Calculated properties

Crystal	Space group	System	Functional	Remark	Result
Sn₂TiSe₆	R3̄	-	r2SCAN+D3(BJ)	doubtful: it relaxed to a cell whose proportions differ from the given one's by over 8%	formation enthalpy -0.66 eV per atom
Sn₂SrRb₂Se₄	C2/m	-	GGA-PBEsol	-	shear modulus (VRH average) 10.87 GPa; modulus of elasticity (Hill average) 27.97 GPa; Poisson's ratio (Hill) 0.286; vL (polycrystal) 2.791 km s⁻¹; S-wave velocity of the polycrystalline material 1.527 km s⁻¹; elastic-constant Debye temperature TD 159.5 K
Mg2Zn3S4Te	R3m	+0.75% biaxial strain in the (0001) plane	HSE	-	lattice parameter along the a axis 4.020 Å; lattice constant c 49.47 Å; calculated density 3.602 g/cm^3; nearest-neighbor distance averaged over all atoms 2.409 Å; minimum first-shell coordination distance d_min of Te 2.668 Å; longest Te bond length in the first coordination shell 2.773 Å
Cu2HgSiS4	Pc	-	r²SCAN	-	formation enthalpy -0.50 eV per atom